{"formula": "2H-MoS2", "sg": "P63/mmc", "case": "F on S's site next to interstitial H, 2H polytype, at the measured lattice, charge -1, Cs symmetry", "xc": "HSE06", "average distance between the defect H atom and 2 neighboring Mo atoms [angstrom]": 1.846, "length of the defect's F-H bond [angstrom]": 1.883}